{"compound": "tetragonal Al5NiPt2Ru2(110)", "space_group": "P4/mmm", "system": "4.3 Å thick film", "method": "r2SCAN meta-GGA", "remark": "doubtful", "density of states within about 0.2 eV of the Fermi energy [states/eV per atom]": 0.606}
{"compound": "orthorhombic NiPuC2(010)", "space_group": "Amm2", "system": "6.8 Å thick film", "method": "DFT (PBEsol)", "net magnetization [μB/atom]": 1.37}
{"compound": "monoclinic Sn6Cu4AuCo(100)", "space_group": "C2/m", "system": "6.2 Å thick film", "method": "HSE06 hybrid DFT", "remark": "doubtful: it includes the strain energy of another functional's geometry", "E_surf [J m-2]": 0.96}
{"compound": "trigonal In3Ag2RhLa3", "space_group": "P31m", "system": "neutral In_Ag, 27-atom supercell", "method": "HSE06 hybrid DFT", "density of states within about 0.4 eV of the Fermi energy [states/eV per atom]": 0.682}
{"compound": "cubic Co3Ni", "space_group": "Pm-3m", "method": "PBEsol+SOC", "net magnetization [μB/atom]": 1.39}
{"compound": "tetragonal GaGe2Sb", "space_group": "I-42d", "system": "neutral Vac_Sb, 32-atom cell, chemical potentials of the pure elements", "method": "mBEEF", "remark": "doubtful: it includes the strain energy of another functional's geometry", "E_f [eV]": 3.36}
{"compound": "tetragonal Zn4Cu5Ag(110)", "space_group": "P4/mmm", "system": "4.2 Å thick film", "method": "GAM", "remark": "doubtful: it includes the strain energy of another functional's geometry", "E_surf [J m-2]": 1.09}
{"compound": "La2SiO5", "space_group": "P21/c", "system": "Lu substituting for La (8-fold site), 1 in 8", "method": "r2SCAN meta-GGA", "substitution energy [eV]": 0.63}
{"compound": "K2O6ICl", "space_group": "Pm", "method": "DFT (PBEsol)", "total (electronic + ionic) dielectric constant": 6.4}
{"compound": "chalcopyrite ZnSiAs2", "space_group": "I-42d", "system": "Co substituting for Zn, 1 in 8", "method": "DFT (PBEsol)", "substitution energy [eV]": 1.30}
{"compound": "trigonal CdPb2Se3", "space_group": "P-3m1", "method": "DFT (PBEsol)", "remark": "without LO-TO splitting", "ω_max(Γ) [1/cm]": 152}
{"compound": "orthorhombic Pt2LaGe", "space_group": "Pnma", "method": "vdW-DF3-opt2", "density of states within about 0.4 eV of the Fermi energy [states/eV per atom]": 0.366}
{"compound": "tetragonal Zn3BeTe4", "space_group": "P-4m2", "system": "P_Te (next to 2 Be and 2 Zn), 1 out of 16", "method": "r2SCAN meta-GGA", "unit cell dimension a [Å]": 4.188, "c lattice constant [Å]": 12.03, "average distance from the dopant site to its 4 nearest neighbors [Å]": 2.250, "relative change in volume per atom [%]": -2.408}
{"compound": "hexagonal PtSn2Ti6", "space_group": "P-62m", "method": "HISS", "density of states within about 0.4 eV of the Fermi energy [states/eV per atom]": 0.633}
{"compound": "rhombohedral NiSrH6(11-20)", "space_group": "R-3m", "system": "11.6 Å thick film", "method": "BEEF-vdW", "remark": "doubtful: it includes the strain energy of another functional's geometry", "E_surf [J m-2]": 0.63}
{"compound": "Ba2Zn2PAsO", "space_group": "Cm", "system": "(010) surface, 8.1 Å film", "method": "DFT (PBEsol)", "conduction band minimum below the vacuum level [eV]": 2.72}